{"formula": "FeNb3Zr2", "sg": "#166", "case": "Mn substitutional on Nb, 1 in 12", "xc": "r2SCAN", "density of states within about 0.4 eV of the Fermi level [states/eV per atom]": 0.896, "spin polarisation near the Fermi level [%]": 6.23}
{"formula": "Sc4C2F", "sg": "#166", "xc": "PBEsol", "density of states within about 0.4 eV of the Fermi level [states/eV per atom]": 0.589}
{"formula": "Ni4GeSi", "sg": "#99", "xc": "r2SCAN", "density of states within about 0.4 eV of the Fermi level [states/eV per atom]": 0.291}
{"formula": "B1 zirconium nitride", "case": "Rh substitutional on Zr, 1 in 16", "xc": "optB88-vdW", "density of states within about 0.4 eV of the Fermi level [states/eV per atom]": 0.319}
{"formula": "BiAu5Mg", "sg": "#123", "case": "Li substitutional on Au (12-fold site), 1 in 20", "xc": "OFR2", "density of states within about 0.4 eV of the Fermi level [states/eV per atom]": 0.357}
{"formula": "CrTi3N4", "sg": "#47", "case": "W substitutional on Ti (site 2 of 2), 1 in 12", "xc": "PBEsol", "density of states within about 0.4 eV of the Fermi level [states/eV per atom]": 0.476, "spin polarisation near the Fermi level [%]": 9.92, "largest spin moment on one atom [μB]": 2.019}
{"formula": "TaTiO4", "sg": "#14", "case": "neutral antisite Ta on the Ti sublattice, 36-atom cell", "xc": "r2SCAN", "density of states within about 0.4 eV of the Fermi level [states/eV per atom]": 0.297, "spin polarisation near the Fermi level [%]": 50.33, "net spin moment of the cell [μB]": 6.815, "largest spin moment on one atom [μB]": 0.766}
{"formula": "LaNi2Al3", "sg": "P6/mmm", "case": "Sr substituting for La, 1 in 9", "xc": "r²SCAN+SOC", "density of states within about 0.4 eV of the Fermi level [states/eV per atom]": 0.627}
{"formula": "IrTaSi", "sg": "#62", "case": "W substitutional on Ta, 1 in 8", "xc": "HSE12", "density of states within about 0.4 eV of the Fermi level [states/eV per atom]": 0.184}
{"formula": "CoSc2P", "sg": "#38", "xc": "r²SCAN+rVV10", "density of states within about 0.4 eV of the Fermi level [states/eV per atom]": 0.646}
{"formula": "Mg14MnGa", "sg": "P-6m2", "xc": "TASK", "density of states within about 0.4 eV of the Fermi level [states/eV per atom]": 0.327, "spin polarisation near the Fermi level [%]": -17.01, "largest spin moment on one atom [μB]": 4.352}
{"formula": "δ′-dititanium nitride", "xc": "r²SCAN+SOC", "density of states within about 0.4 eV of the Fermi level [states/eV per atom]": 0.454}
{"formula": "Nb3TiZr2N6", "sg": "#156", "case": "neutral N vacancy (site 1 of 6), 48-atom cell", "xc": "PBEsol", "density of states within about 0.4 eV of the Fermi level [states/eV per atom]": 0.372}
{"formula": "Nb7TaAs2P6", "sg": "#8", "case": "neutral Nb vacancy (site 2 of 7), 32-atom cell", "xc": "rev-vdW-DF2", "density of states within about 0.4 eV of the Fermi level [states/eV per atom]": 0.468}
{"formula": "TiZr4HfN6", "sg": "#6", "case": "neutral N vacancy (next to 2 Hf, 1 Ti and 3 Zr), 24-atom cell", "xc": "HSE06", "density of states within about 0.4 eV of the Fermi level [states/eV per atom]": 0.300}
{"formula": "In3TiZr3Se8", "sg": "#166", "case": "neutral Zr vacancy, 30-atom cell", "xc": "HISS", "density of states within about 0.4 eV of the Fermi level [states/eV per atom]": 0.244}
{"formula": "Pb2CdZnCu4Te8", "sg": "#38", "xc": "HSE06", "density of states within about 0.4 eV of the Fermi level [states/eV per atom]": 0.155}
{"formula": "In4PtSr", "sg": "#11", "case": "neutral Pt vacancy, 24-atom cell", "xc": "r2SCAN", "density of states within about 0.4 eV of the Fermi level [states/eV per atom]": 0.379}
{"formula": "ScV4Al8", "sg": "I4/mmm", "case": "neutral Al vacancy (12-fold site), 26-atom cell", "xc": "r2SCAN", "density of states within about 0.4 eV of the Fermi level [states/eV per atom]": 0.698}
{"formula": "Co4Fe", "sg": "#187", "case": "Ni substitutional on Fe, 25% Ni", "xc": "HSE06", "density of states within about 0.4 eV of the Fermi level [states/eV per atom]": 0.359, "spin polarisation near the Fermi level [%]": -37.89, "net spin moment of the cell [μB]": 41.17, "largest spin moment on one atom [μB]": 3.160}
{"formula": "Hf3ZrC2N2", "sg": "P4mm", "xc": "SCAN", "remark": "doubtful", "density of states within about 0.4 eV of the Fermi level [states/eV per atom]": 0.178}
{"formula": "WSi2C3", "sg": "P3m1", "case": "P substituting for C (next to 4 Si), 1 in 12", "xc": "AM05", "density of states within about 0.4 eV of the Fermi level [states/eV per atom]": 0.318}
{"formula": "Mo8W2Nb", "sg": "#12", "xc": "SOGGA", "density of states within about 0.4 eV of the Fermi level [states/eV per atom]": 0.555}
{"formula": "MgLa2NbO6", "sg": "R-3", "case": "Cl substituting for O, 1 in 18", "xc": "HSE03+SOC", "density of states within about 0.4 eV of the Fermi level [states/eV per atom]": 0.217}